- amorphous ternary oxide containing gallium and zinc in a mole ratio of 5 to 1, O atom (neighbours Ga at 1.87 Å (which has 4 O), Ga at 1.88 Å (5 O), Ga at 1.89 Å (4 O); 2.45 Å from the defect) at an O vacancy (charge 0; the missing O was bonded to 2 Ga and 1 Zn; nearest metals Ga at 1.3 Å, Zn at 1.8 Å, Ga at 2.4 Å, Ga at 2.9 Å and Zn at 3.5 Å): DFT (r2SCAN) (remark: not checked against measurements; a learned potential made the glass; with the core hole its sign may differ) initial-state O 1s binding-energy shift (relative to its element's mean in the defect-free film) 0.37 eV, initial-state O 1s binding-energy shift (relative to the same atom without the defect) 0.44 eV
- a-InGaZnO (In:Ga:Zn = 4:1:1), O atom (bonded to 4 In; 2.80 Å from the defect) at an O vacancy (charge 0; the missing O was bonded to 4 In; nearest metals In at 1.8 Å, In at 2.0 Å, In at 2.4 Å, In at 2.7 Å and In at 3.6 Å): DFT (r2SCAN) (remark: not checked against measurements; a learned potential made the glass; it may ionize in a larger cell; with the core hole its sign may differ) initial-state O 1s binding-energy shift (relative to its element's mean in the defect-free film) -0.34 eV, initial-state O 1s binding-energy shift (relative to the same atom without the defect) 0.13 eV
- a-InGaZnO (In:Ga:Zn = 1:2:1), O atom (bonded to 1 In, 2 Ga and 1 Zn; 3.65 Å from the defect) at an O vacancy (charge +2; the missing O was bonded to 1 In and 2 Zn; nearest metals Zn at 2.0 Å, In at 2.0 Å, Zn at 2.1 Å, Ga at 3.5 Å and In at 3.7 Å): DFT (r2SCAN) (remark: not checked against measurements; a learned potential made the glass; includes a lasting rearrangement of the glass; without the cell's charged background, about 0.2 eV higher per unit of positive charge; with the core hole its sign may differ) initial-state O 1s binding-energy shift (relative to its element's mean in the defect-free film) 0.52 eV, initial-state O 1s binding-energy shift (relative to the same atom without the defect) -0.07 eV
- amorphous ternary oxide containing indium and zinc in a mole ratio of 2 to 1, O atom (bonded to 3 In; 3.03 Å from the defect) at an O vacancy (charge +2; the missing O was bonded to 2 In and 1 Zn; nearest metals In at 2.1 Å, Zn at 2.4 Å, In at 3.0 Å, Zn at 3.0 Å and In at 3.2 Å): DFT (r2SCAN) (remark: not checked against measurements; a learned potential made the glass; includes a lasting rearrangement of the glass; without the cell's charged background, about 0.2 eV higher per unit of positive charge; with the core hole its sign may differ) initial-state O 1s binding-energy shift (relative to its element's mean in the defect-free film) -0.19 eV, initial-state O 1s binding-energy shift (relative to the same atom without the defect) 0.12 eV